Simulation summary

- Sr₂CaAg₃Bi₄ in P4̄m2: r2SCAN+rVV10 bare conduction-electron plasma energy Ep 3.89 eV, minimum unscreened plasma energy over polarizations 0.98 eV, lowest plasmon frequency 11.16 eV, αs (opaque sample) 53 %, visible light transmittance of a 10 nm film 27 %, hyperbolic bandwidth 0.76 eV